First-principles data

With r2SCAN meta-GGA, we obtain for Ti3Nb2Al2 in R-3m a density of states within about 0.2 eV of the Fermi level of 1.112 states/eV per atom.
With DFT (PBEsol), we obtain for the (001) surface of Ti8Al in I4/mmm (3.9 Å film) a density of states within about 0.2 eV of the Fermi level of 1.183 states/eV per atom.
With r2SCAN meta-GGA, we obtain for the Ru2AgCu3 (110) surface in Amm2 (thickness t = 4.4 Å) a density of states within about 0.2 eV of the Fermi level of 0.708 states/eV per atom.
Calculations on MgZr2N in R3m with HSE06 hybrid DFT yield a density of states within about 0.2 eV of the Fermi level of 0.452 states/eV per atom and a mean Fermi velocity of 4.167 10⁵ m/s.